formula & space group & case & method & manganese Bader net charge at a total defect charge of 0 [e] & manganese Bader net charge at a total defect charge of -1 [e] \\
\hline
ordered AlSb₀.₁₂₅As₀.₈₇₅ & F4̄3m, no. 216 & Mn(Al) defect, ordered alloy, 16e site, 3 As + 1 Sb neighbours at a mean 2.49 Å & r2SCAN & 0.88 & 0.89 \\